When the (100) face of BiPd$_2$O$_4$ (bismuth palladium oxide) [P$\bar{1}$, triclinic] (O termination above O and 3 Pd) is calculated with r2SCAN, the work function φ is 5.79 eV.
We ran r2SCAN+U on BaCrP2O7 [P-1] and found that its P–O nearest-neighbor distance is 1.49 Å, its Cr–O nearest-neighbor distance is 2.03 Å and its Ba–O nearest-neighbor distance is 2.68 Å.
We ran r2SCAN with HSE06 band edges on $\mathrm{Li_{i}}$ in Y$_2$(CN$_2$)$_3$ (yttrium carbodiimide) [C2/m, monoclinic] (in equilibrium with the host's decomposition products) and found that its midgap formation energy is 0.01 eV.
When the (001) face of Mo$_2$N (dimolybdenum nitride) [Pmmn, orthorhombic] (N termination above Mo) is calculated with r2SCAN, the shift of the outer N atoms toward the vacuum, relative to the slab midplane is -0.11 Å.
We ran r2SCAN on intermetallic AuSn(100) surface [P2$_1$/m, monoclinic] (Au termination above Sn) and found that its mean tensile surface stress (τ$_{11}$ + τ$_{22}$)/2 is 0.8 N/m.
When $\mathrm{Ti_{Ga}}$–$\mathrm{Li_{Ga}}$ in monoclinic gallium(III) oxide is calculated with PBE0, the (2+/+) level relative to the valence band maximum is 0.91 eV, the (+/0) level relative to the valence band maximum is 1.39 eV and the (0/-) level relative to the valence band maximum is 1.56 eV.
When a randomly substituted solid solution of Ni$_{1.5}$Co$_{1.5}$B [Pnma, orthorhombic] is calculated with r2SCAN, the volume per atom is 9.3 Å³/atom.
When the (010) surface of Cs(NH3)OH [P21/c] (ending in H over N, from the bulk band edges) is calculated with HSE06, the ionization energy is 5.67 eV.
When $\mathrm{Hf_{Sr}}$ in Sr$_2$Hf$_3$O$_8$ (strontium hafnium oxide) [C2/m, monoclinic] is calculated with r2SCAN with HSE06 band edges (remark: further charges may be stable), the unpaired-spin count for q = +2 is 0.00, the unpaired-spin count for q = +1 is 1, the unpaired-spin count for q = -1 is 1, the unpaired-spin count for q = -2 is 0.00 and the unpaired-spin count for q = -3 is 1.
When Pb vacancy in PbUO4 [Pbcm] (in the growth that favours it most) is calculated with r2SCAN with HSE06 band edges (remark: further charges may be stable), the midgap formation energy is 0.87 eV.
When Si vacancy in InSiSe3 [P-31m] is calculated with r2SCAN+rVV10 with HSE06 band edges (remark: further charges may be stable), the ZPL energy for hole capture by the 0 charge state is 0.87 eV, the reorganisation energy λ for hole capture by a centre of charge 0 is 0.38 eV, the mean phonon energy of the q → q + 1 hole-capture transition with q = 0 is 21 meV, the lower bound on the Huang–Rhys factor S for hole capture in charge state 0 is 18.5, the classical hole capture barrier from the configuration coordinate diagram (initial charge 0) is 0.15 eV and the emission peak energy for radiative hole capture in charge state 0 is 0.48 eV.
When Ag$_2$GeSTe$_2$(110) surface [Cmc2$_1$, orthorhombic] (GeTeS termination above Ag, from the bulk band edges) is calculated with HSE06, the ionization energy is 5.47 eV.
When $\mathrm{v_{As}}$ in Al$_5$As$_3$S$_3$ [Pmm2, orthorhombic] (Wyckoff position 1c at (0.5, 0, 0.26), growth conditions giving the defect its lowest formation energy) is calculated with r2SCAN with HSE06 band edges (remark: further charges may be stable), the E$_f$(q = -3, E$_F$ = E$_{VBM}$) is 8.67 eV.
We ran r2SCAN with HSE06 band edges on $\mathrm{Li_{Mg}}$ in CsMgH$_3$ (cesium magnesium hydride) [R$\bar{3}$m, rhombohedral] (Wyckoff position 6c at (0, 0, 0.38), chemical potentials set by the host's decomposition phases) and found that its E$_f$(q = +1, E$_F$ = E$_{VBM}$) is -0.64 eV, its E$_f$(q = 0, E$_F$ = E$_{VBM}$) is 2.23 eV and its E$_f$(q = -1, E$_F$ = E$_{VBM}$) is 3.40 eV.
When the (101) face of RuO$_2$ (ruthenium(IV) oxide) [P4$_2$/mnm, tetragonal] (O termination above Ru) is calculated with r2SCAN, the work function φ is 5.31 eV. When RuO2 (P42/mnm) is measured, the work function is 4.9 eV.
We ran r2SCAN+rVV10 with HSE06 band edges on $\mathrm{N_{As}}$ in SrAs (strontium arsenide) [P$\bar{6}$2m, hexagonal] (2e site at (0, 0, 0.3), most favorable growth conditions for the defect) (remark: further charges may be stable) and found that its E$_f$(q = 0, E$_F$ = E$_{VBM}$) is 2.41 eV, its E$_f$(q = -1, E$_F$ = E$_{VBM}$) is 3.62 eV and its E$_f$(q = -2, E$_F$ = E$_{VBM}$) is 4.57 eV.